When SrMnN3 in Cmcm is calculated with r2SCAN, the reflectance (450 nm) is 37 %, the reflectance (550 nm) is 50 %, the reflectance (633 nm) is 46 % and the reflectance (650 nm) is 46 %.
We ran r²SCAN+U on m = 4 monophosphate tungsten bronze W2O4(PO4) and found that its reflectance (450 nm) is 7 %, its reflectance (550 nm) is 16 %, its reflectance (633 nm) is 14 % and its reflectance (650 nm) is 23 %.